DFT results

SnPbSSe (11-20) surface (R3m), 8.5 Å thick; DFT (r2SCAN); ionization potential (IP): 4.69 eV
L11 CuNi (R-3m); DFT (PBE); a: 2.515 Å; length of lattice vector c: 12.41 Å; crystal density: 8.956 g cm⁻³; average distance from each atom to its closest neighbor: 2.515 Å; minimum interatomic distance: 2.515 Å
PbSnCa4O8 (P2/m); r2SCAN+rVV10; average volume per atom: 13.3 Å^3/atom
SnPbTe3 (11-20) surface (R3m), 6.5 Å thick; DFT (PBE); theoretical E_g^dir: 0.474 eV
PdWGe (P-62m); DFT (r2SCAN) (remark: doubtful: it includes the strain energy of another functional's geometry); formation energy from the elements: 0.15 eV per atom
ordered PbS0.5Se0.5 (P4/mmm), neutral selenium on the lead site (Se(Pb)) (next to 4 S and 2 Se), 32-atom supercell; DFT (PBEsol) (remark: doubtful: the moment doesn't fit the electron count, so bands are partly filled on this k-mesh); theoretical HOMO-LUMO gap: 0.000 eV
moganite (silica) (C2/c), (001) face, 10.3 Å thick; DFT (r2SCAN); ionization potential (IP): 6.99 eV; vs lab value: SiO2 (amorphous): ionisation energy 9.4 eV
Hf (hafnium), thin film exposing the (11-20) face, roughly 10 angstroms thick; DFT (PBEsol) (remark: doubtful); N(E) within ~0.2 eV of E_F: 0.803 states/eV per atom
ordered Zn0.25Cd0.75O (P-43m), indium atom occupying a zinc lattice site (In(Zn)), on 1 of 4 sublattice sites; DFT (r2SCAN); theoretical HOMO-LUMO gap: 0.000 eV
Al6Ca3SrO13 (R3m); DFT (PBEsol); average volume per atom: 15.1 Å^3/atom
ZnMg5O6 (Cmmm), neutral magnesium monovacancy (V(Mg)) (site 2 of 3), 24-atom supercell; DFT (PBEsol) (remark: doubtful: the moment doesn't fit the electron count, so bands are partly filled on this k-mesh); net spin magnetisation per cell: 1.875 μB; largest on-site spin moment: 0.184 μB
Ni5Pd2IrSi8 (Pm); DFT (PBE); formation energy from the elements: -0.52 eV per atom
Al3In3P3SbAs2 (P31m); DFT (PBE); m_h* (harmonic average over directions): 0.135 m₀; formation energy referenced to the P3m1 phases of InAlPAs and InAlPSb: 1.585 meV per atom; Voigt–Reuss–Hill shear modulus: 31.25 GPa; Young's modulus E in the Hill approximation: 79.57 GPa; maximum zone-centre vibrational frequency of the computational cell: 348.8 cm^-1
C15b Ni4MgCa, silver atom occupying a magnesium lattice site (Ag(Mg)), on 1 of 4 sublattice sites; DFT (PBEsol); a: 6.899 Å; avg. dopant–NN distance (16 neighbors): 2.890 Å; volume change per atom: -0.321 %
Si3C (11-20) surface (R3m), 9.9 Å thick; WC (remark: doubtful: it includes the strain energy of another functional's geometry); E_surf: 0.95 J m-2
ScS, (110) film, about 9 Å thick, with La for the outermost Sc; DFT (LDA); N(E) within ~0.2 eV of E_F: 0.723 states/eV per atom
Ge4Te3Se (R3m); DFT (PBE); formation energy from the elements: -0.12 eV per atom
Ge3Si3N8 (R-3m), neutral N vacancy (next to 3 Ge and 1 Si), 28-atom cell, from the pure elements; DFT (PBE); E_f: 3.34 eV
CuPt-ordered Ga2AsSb (R3m), Ge substituting for As, 1 in 7; DFT (PBEsol); a: 4.151 Å; length of lattice vector c: 20.56 Å; avg. dopant–NN distance (4 neighbors): 2.452 Å; volume change per atom: -0.274 %
ordered YAl0.5In2.5 (I4/mmm); PET-MAD-S 1.6 (machine-learned potential); formation energy from the elements: -0.50 eV per atom
NiTiZrSi3 (010) surface (Amm2), 5.6 Å thick; DFT (PBEsol); E_surf: 2.05 J m-2
AlBAs2 (11-20) surface (R3m), 5.6 Å thick; DFT (PBE); E_surf: 0.66 J m-2
Cd2NF (R-3m); DFT (PBEsol); N(E) within ~0.2 eV of E_F: 0.159 states/eV per atom; average band velocity magnitude at E_F: 2.312 10⁵ m/s
Te (P3121), (0001) surface, 4.0 Å film; PET-OMat-S (machine-learned potential); E_surf: 0.31 J m-2